| crystal | space group | theory | result |
|---|---|---|---|
| DyPd2In | Fm-3m | GAM | near-Fermi-level density of states (DOS, window half-width ≈ 0.2 eV) 3.189 states/eV per atom; Fermi velocity averaged over the Fermi surface 1.313 10⁵ m/s; degree of spin polarisation around EF -82.16 %; largest on-site spin moment 4.466 Bohr magnetons |
| MgAgZn2 | I-4m2 | DFT (PBEsol) | near-Fermi-level density of states (DOS, window half-width ≈ 0.2 eV) 0.246 states/eV per atom; Fermi velocity averaged over the Fermi surface 10.75 10⁵ m/s; G_Hill 19.65 GPa; polycrystalline Young's modulus (Hill) 54.46 GPa; second-order elastic constant C11 99.03 GPa; second-order elastic constant C12 64.98 GPa |